Calculated properties

Formula  Symmetry  Theory  Mean nearest-neighbour (NN) distance of silver for a coordination number of 6 [Å]
Au2Ag3Ca  Imm2  DFT-r2SCAN  2.913